DFT results

* KTlInTiCl6 in #146: HSE06 hybrid DFT E_f -1.58 eV atom⁻¹
* zinc molybdate in #15, freestanding sheet, 1L nanosheet: vdW-DF2 (remark: doubtful: it includes the strain energy of another functional's geometry) E_f -2.02 eV atom⁻¹